PBE run on tetratantalum hafnium pentacarbide (HfTa₄C₅) (space group Immm) finished: density of states within about 0.4 eV of the Fermi level = 0.300 states/eV per atom